First-principles data

PBEsol predicts that caesium chromium tribromide (CsCrBr3) in C2/m, no. 12 has a net magnetization of 0.80 Bohr magnetons per atom. PBE+rVV10L predicts that Hf2CrN3 in P-3m1, no. 164 ((0001) biaxial strain, ε∥ = +4.5%, ε⊥ = 0) has a net magnetization of 0.29 Bohr magnetons per atom. PBEsol predicts that LiCoF4 in P21/c (spins alternating (001) planes) has a net magnetization of 0.00 Bohr magnetons per atom. r2SCAN gives manganese monotelluride (MnTe) in I-4m2, no. 119 (at 1.5 GPa) a net magnetization of 0.00 Bohr magnetons per atom. revPBE gives Mg3FeTe4 in P-4m2, no. 115 a net magnetization of 0.00 Bohr magnetons per atom. LDA predicts that MnFePtNi in Cmmm, no. 65 (at 1.5 GPa) (remark: doubtful) has a net magnetization of 0.81 Bohr magnetons per atom. PBEsol predicts that CoCu2 in I4/mmm (+1% biaxial strain in the (110) plane) has a net magnetization of 0.53 Bohr magnetons per atom. PBE predicts that Fe2MnPd3Ni2 in Amm2, no. 38 (remark: not the ground state) has a net magnetization of 1.49 Bohr magnetons per atom. r2SCAN gives C14 Laves phase ThMn2 (+1.5% shear, axes [0001] and [1-100]) a net magnetization of 2.12 Bohr magnetons per atom. WC gives NbNi4Sn in F-43m (on the lattice of ZrNi4Sn) (remark: doubtful: the smearing may have much effect on the result) a net magnetization of 0.00 Bohr magnetons per atom. revPBE predicts that V3CrO8 in Cmmm, no. 65 ((001) plane strained biaxially by +1.5%) has a net magnetization of 0.41 Bohr magnetons per atom. SCAN predicts that TaVSe5 in Pm has a net magnetization of 0.04 Bohr magnetons per atom. r2SCAN predicts that Fe7Ru in Im-3m, no. 229 has a net magnetization of 2.51 Bohr magnetons per atom. PBEsol gives Ni2NF in R3m, no. 160 a net magnetization of 0.15 Bohr magnetons per atom. PBEsol0 predicts that neodymium oxide chloride (NdOCl) in Cmme, no. 67 has a net magnetization of 0.00 Bohr magnetons per atom. LDA gives vanadium(IV) selenide (VSe2) in P-3m1, no. 164 (at the lattice parameters of SnSe2) a net magnetization of 0.38 Bohr magnetons per atom.